## solid Fe(C17H31Si)2 (C17H31Si has SMILES CC(C)[Si]([C-]1C=CC(C)(C)C=C1)(C(C)C)C(C)C), molecular crystal, space group P-1, 2 formula units per primitive cell
r2SCAN+rVV10//rev-vdW-DF2 results
remark: the same calculation in rev-vdW-DF2 missed its lab check on differences between like compounds
electronic sublimation energy (no vibrational corrections): 176.0 kJ/mol
Δ_subH at 298 K (approximated by static Δ_subE − 2RT): 171.0 kJ/mol

## solid Cd(C6H10NS2)2(py) (C6H10NS2 has SMILES S=C([S-])N1CCCCC1), molecular crystal, space group P21/c, 4 formula units per primitive cell
r2SCAN-D4//rev-vdW-DF2 results
remark: the same calculation in rev-vdW-DF2 missed its lab check on differences between like compounds
electronic sublimation energy (no vibrational corrections): 187.5 kJ/mol
Δ_subH at 298 K (approximated by static Δ_subE − 2RT): 182.5 kJ/mol
DFT-D4 dispersion term in the electronic sublimation energy: 111.5 kJ/mol